bimolecular gas-phase exchange NbH3F2 + AlH3 → NbH4F + AlH2F; ωB97X-D3(BJ); Nb–F interatomic distance for the bond that reacts in the first reactant: 1.85 Å; Mayer bond order in reactant 1 of the Nb–F bond involved in the reaction: 0.96; atomic charge of Nb in the first reactant from Hirshfeld population analysis: 0.81 e; bond distance d(Al–H) (reactant 2, reacting bond): 1.59 Å; Mayer bond order of the second reactant's reacting aluminum–hydrogen bond: 0.95; Hirshfeld charge on Al in the second reactant: 0.49 e